Formula	System	Method	Remark	Result
bare W(110) slab	reaction AlEt3 → AlEt2* + Et* (AlEt3 = triethylaluminium) at a full inhibitor layer of aniline (bound by aniline → C6H6N* + ½ H2; 2.7 per nm²), less one molecule per cell,, 1.48 nm² cell, gas at 10 Pa	transition-state theory on rev-vdW-DF2//r2SCAN+rVV10	not checked against measurements; the product can fall back, so it assumes a further step that takes 1 s; with estimated vibrations	log10 of the net rate per site in s⁻¹, ignoring competing reactions (150 °C) 2.6; log10 of the net rate per site in s⁻¹, ignoring competing reactions (250 °C) 2.1; log10 of the net rate per site in s⁻¹, ignoring competing reactions (350 °C) 0.0
hydroxylated monoclinic ZrO₂ (-111) surface, 4.5 bridging OH/nm², with the reaction product of O-H* + MoO₂Br₂ → O-MoO₂Br* + HBr	reaction MoO2Br* + H2 → MoHO2* + HBr, 1.33 nm² cell, gas at 10 Pa	transition-state theory on rev-vdW-DF2//r2SCAN+rVV10	not checked against measurements; the adsorbed and transition states count from slightly different forms of the surface; the reference surface relaxed to a lower form	log10 of the net rate per site in s⁻¹, ignoring competing reactions (150 °C) -15.6; log10 of the net rate per site in s⁻¹, ignoring competing reactions (250 °C) -12.1; log10 of the net rate per site in s⁻¹, ignoring competing reactions (350 °C) -9.8; log10 of the net rate per site in s⁻¹, ignoring competing reactions (450 °C) -8.1
a-SiO₂ with a surface OH coverage of 4.1 per nm²	reaction Mo(MeCp)(CO)2(NO) → Mo(MeCp)(CO)(NO)* + CO (Mo(MeCp)(CO)2(NO) = dicarbonyl(methylcyclopentadienyl)(nitrosyl)molybdenum) at a full inhibitor layer of (dimethylamino)trimethylsilane (bound by SiMe3(NMe2) + H* → SiC3H9* + C2H7N; 2.8 per nm²), 1.45 nm² cell, gas at 10 Pa	transition-state theory on optB88-vdW//r2SCAN+rVV10	not checked against measurements; one patch of a glass that a learned potential made; the slab has a lower form; with estimated vibrations	log10 of the net rate per site in s⁻¹, ignoring competing reactions (150 °C) -22.0; log10 of the net rate per site in s⁻¹, ignoring competing reactions (250 °C) -18.2; log10 of the net rate per site in s⁻¹, ignoring competing reactions (350 °C) -15.6
a-HfO₂ with a surface OH coverage of 6.7 per nm²	reaction O-H* + HfCp(NMe2)3 → O-Hf(C5H5)(NMe2)2* + HNMe2 (HfCp(NMe2)3 = (cyclopentadienyl)tris(dimethylamido)hafnium) at a full inhibitor layer of acetic acid (bound by AcOH + OH* → C2H3O2* + H2O; 6.7 per nm²), less one molecule per cell,, 1.19 nm² cell, gas at 10 Pa	transition-state theory on ωB97M-V//r2SCAN+rVV10	not checked against measurements; a surface atom is drawn up, over an unknown barrier; from a constrained structure, not a true saddle; one patch of a glass that a learned potential made; other bonds change too; the inhibitors move aside, over an unknown barrier; the separated products may be too high; the top may be a constrained point on the way into the layer; with estimated vibrations	log10 of the net rate per site in s⁻¹, ignoring competing reactions (150 °C) -22.6; log10 of the net rate per site in s⁻¹, ignoring competing reactions (250 °C) -19.6; log10 of the net rate per site in s⁻¹, ignoring competing reactions (350 °C) -17.6
bare Pt(111) slab	reaction Ru(EtCp)(dmpd) → C14H19Ru* + H* (by C-H scission; Ru(EtCp)(dmpd) = (2,4-dimethylpentadienyl)(ethylcyclopentadienyl)ruthenium), 1.07 nm² cell, gas at 10 Pa	transition-state theory on rev-vdW-DF2//r2SCAN+rVV10	this method missed its lab check on sticking probabilities; a higher saddle may lie on the way; assumes that the H is carried off; crowded by its periodic images; its electronic state is in doubt; the adsorbed molecule has a nearly broken bond	log10 of the net rate per site in s⁻¹, ignoring competing reactions (150 °C) 3.9; log10 of the net rate per site in s⁻¹, ignoring competing reactions (250 °C) 4.1; log10 of the net rate per site in s⁻¹, ignoring competing reactions (350 °C) 4.1; log10 of the net rate per site in s⁻¹, ignoring competing reactions (450 °C) 4.1
bare Cu(111) slab	reaction Ru(EtCp)2 → C14H17Ru* + H* (by C-H scission; Ru(EtCp)2 = bis(ethylcyclopentadienyl)ruthenium) at a full inhibitor layer of 1,2-ethanedithiol (bound by ethanedithiol → C2H5S2* + ½ H2; 6.1 per nm²), less one molecule per cell,, 1.48 nm² cell, gas at 10 Pa	transition-state theory on r2SCAN+rVV10	not checked against measurements; assumes that the H is carried off; the inhibitors move aside, over an unknown barrier; the reference layer relaxed to a lower form; with estimated vibrations	log10 of the net rate per site in s⁻¹, ignoring competing reactions (150 °C) -10.3; log10 of the net rate per site in s⁻¹, ignoring competing reactions (250 °C) -8.5; log10 of the net rate per site in s⁻¹, ignoring competing reactions (350 °C) -7.2
Si(100)-(2×1), with one OH and one H on each dimer, and every OH on the same side of the row	reaction O-[C3H9Si]* + MoCl5 → O-MoCl4* + [C3H9Si]Cl at a full inhibitor layer of (dimethylamino)trimethylsilane (bound by SiMe3(NMe2) + H* → SiC3H9* + C2H7N; 3.4 per nm²), less one molecule per cell,, 1.18 nm² cell, gas at 10 Pa	transition-state theory on optB88-vdW//r2SCAN+rVV10	not checked against measurements; an electron may have moved between the precursor and the surface; an unconfirmed saddle; its electronic state is in doubt; with estimated vibrations	log10 of the net rate per site in s⁻¹, ignoring competing reactions (250 °C) -9.3; log10 of the net rate per site in s⁻¹, ignoring competing reactions (400 °C) -7.5; log10 of the net rate per site in s⁻¹, ignoring competing reactions (550 °C) -6.3
native oxide of molybdenum, modeled as amorphous MoO₃ with 4.1 OH per nm²	reaction O-H* + Ru(PhEt)(Et-chd) → O-Ru(Et-chd)(PhEt·H)* (Ru(PhEt)(Et-chd) = (1-ethyl-1,4-cyclohexadiene)(ethylbenzene)ruthenium), 1.46 nm² cell, gas at 10 Pa	transition-state theory on rev-vdW-DF2//r2SCAN+rVV10	this method missed its lab check on sticking probabilities; a higher saddle may lie on the way; a lower path may exist; one patch of a glass that a learned potential made; the product can fall back, so it assumes a further step that takes 1 s; with estimated vibrations	log10 of the net rate per site in s⁻¹, ignoring competing reactions (150 °C) -11.2; log10 of the net rate per site in s⁻¹, ignoring competing reactions (250 °C) -9.2; log10 of the net rate per site in s⁻¹, ignoring competing reactions (350 °C) -9.3; log10 of the net rate per site in s⁻¹, ignoring competing reactions (450 °C) -10.1
bare TiN(100)	reaction Ru(tmm)(CO)3 → Ru(tmm)(CO)2* + CO* (Ru(tmm)(CO)3 = tricarbonyl(trimethylenemethane)ruthenium) at a full inhibitor layer of iodoethane (bound by EtI → C2H5* + I*; 1.7 per nm²), less one molecule per cell,, 1.78 nm² cell, gas at 10 Pa	transition-state theory on r2SCAN+rVV10	not checked against measurements; an unconfirmed saddle; its electronic state is in doubt; the product can fall back, so it assumes a further step that takes 1 s; with estimated vibrations	log10 of the net rate per site in s⁻¹, ignoring competing reactions (150 °C) 3.0; log10 of the net rate per site in s⁻¹, ignoring competing reactions (250 °C) 1.9; log10 of the net rate per site in s⁻¹, ignoring competing reactions (350 °C) -0.2
bare cubic TaN(100), distorted	reaction MoO2Cl2 → MoO2Cl* + Cl* at a full inhibitor layer of pyridine (bound by pyridine → C5H4N* + ½ H2; 5.2 per nm²), 1.54 nm² cell, gas at 10 Pa	transition-state theory on r2SCAN+rVV10	not checked against measurements; the adsorbed precursor is ionized, so this holds only at about one per cell; the ideal slab's distortion is peculiar to this cell; the product can fall back, so it assumes a further step that takes 1 s; the reference layer relaxed to a lower form; with estimated vibrations	log10 of the net rate per site in s⁻¹, ignoring competing reactions (250 °C) -18.1; log10 of the net rate per site in s⁻¹, ignoring competing reactions (400 °C) -17.3; log10 of the net rate per site in s⁻¹, ignoring competing reactions (550 °C) -16.8
bare TiC(100) slab	reaction HfCp(NMe2)3 → Hf(C5H5)(NMe2)2* + NMe2* (HfCp(NMe2)3 = (cyclopentadienyl)tris(dimethylamido)hafnium), 1.21 nm² cell, gas at 10 Pa	transition-state theory on r2SCAN+rVV10	this method missed its lab check on sticking probabilities; a higher saddle may lie on the way; crowded by its periodic images; the product can fall back, so it assumes a further step that takes 1 s; the saddle covers only part of the step; the saddle may be that of another motion	log10 of the net rate per site in s⁻¹, ignoring competing reactions (150 °C) 2.5; log10 of the net rate per site in s⁻¹, ignoring competing reactions (250 °C) -1.8; log10 of the net rate per site in s⁻¹, ignoring competing reactions (350 °C) -4.7; log10 of the net rate per site in s⁻¹, ignoring competing reactions (450 °C) -6.7
a-Al₂O₃ with a surface OH coverage of 7.2 per nm²	reaction O-H* + MoO2Cl2 → O-MoO2Cl* + HCl at a full inhibitor layer of octylphosphonic acid (bound by OctPO3H2 → OctPO3H2*; 4.5 per nm²), 1.11 nm² cell, gas at 10 Pa	transition-state theory on ωB97M-V//r2SCAN+rVV10	not checked against measurements; an unconfirmed saddle; one patch of a glass that a learned potential made; the reference layer relaxed to a lower form; the slab has a lower form; with estimated vibrations	log10 of the net rate per site in s⁻¹, ignoring competing reactions (250 °C) -17.1; log10 of the net rate per site in s⁻¹, ignoring competing reactions (400 °C) -13.3; log10 of the net rate per site in s⁻¹, ignoring competing reactions (550 °C) -10.9
β-Si3N4(0001) with 6.0 OH and 6.0 NH per nm², carrying the product of O-H* + Ru(dmpd)2 → O-Ru(dmpd)* + Hdmpd	reaction Ru(dmpd)* + H2 → RuH(dmpd)* + H* (with that H on an atom that held the fragment), 1.50 nm² cell, gas at 10 Pa	transition-state theory on rev-vdW-DF2//r2SCAN+rVV10	not checked against measurements; the precursor's own reaction is doubtful; the product can fall back, so it assumes a further step that takes 1 s; the slab has a lower form	log10 of the net rate per site in s⁻¹, ignoring competing reactions (150 °C) -14.1; log10 of the net rate per site in s⁻¹, ignoring competing reactions (250 °C) -13.5; log10 of the net rate per site in s⁻¹, ignoring competing reactions (350 °C) -13.1; log10 of the net rate per site in s⁻¹, ignoring competing reactions (450 °C) -12.8
bare Ru(0001)	reaction [C8H18O3P]* + HfCl4 → Cl* + [C8H18O3P]HfCl3* at a full inhibitor layer of octylphosphonic acid (bound by OctPO3H2 → PC8H18O3* + ½ H2; 5.7 per nm²), 1.57 nm² cell, gas at 10 Pa	transition-state theory on r2SCAN+rVV10	not checked against measurements; a lower path may exist; from a constrained structure, not a true saddle; the final products' energy is unknown; the top may be a constrained point on the way into the layer; with estimated vibrations	log10 of the net rate per site in s⁻¹, ignoring competing reactions (150 °C) -38.1; log10 of the net rate per site in s⁻¹, ignoring competing reactions (250 °C) -30.9; log10 of the net rate per site in s⁻¹, ignoring competing reactions (350 °C) -26.0
clean (111) face of CoSi₂ exposing a Si-Co-Si triple layer	reaction [C6H5N]H* + Hf(NMe2)4 → [C6H5N]Hf(NMe2)3* + HNMe2 (Hf(NMe2)4 = tetrakis(dimethylamido)hafnium) at a full inhibitor layer of aniline (bound by aniline → C6H6N* + H*; 3.6 per nm²), less one molecule per cell,, 1.10 nm² cell, gas at 10 Pa	transition-state theory on rev-vdW-DF2//r2SCAN+rVV10	not checked against measurements; an unconfirmed saddle; the true top may be higher; with estimated vibrations	log10 of the net rate per site in s⁻¹, ignoring competing reactions (150 °C) -7.5; log10 of the net rate per site in s⁻¹, ignoring competing reactions (250 °C) -7.6; log10 of the net rate per site in s⁻¹, ignoring competing reactions (350 °C) -7.6
native-oxide model for ruthenium consisting of a disordered RuO₂ layer on Ru(0001) with 3.8 OH per square nanometre	reaction O-H* + HfCpCl3 → O-HfCl3* + CpH (HfCpCl3 = trichloro(cyclopentadienyl)hafnium), 1.57 nm² cell, gas at 10 Pa	transition-state theory on rev-vdW-DF2//r2SCAN+rVV10	this method missed its lab check on sticking probabilities; a structure isn't fully relaxed; includes a change of the surface's moments; its electronic state is in doubt; one patch of a glass that a learned potential made	log10 of the net rate per site in s⁻¹, ignoring competing reactions (150 °C) 2.8; log10 of the net rate per site in s⁻¹, ignoring competing reactions (250 °C) 3.8; log10 of the net rate per site in s⁻¹, ignoring competing reactions (350 °C) 3.2; log10 of the net rate per site in s⁻¹, ignoring competing reactions (450 °C) 2.6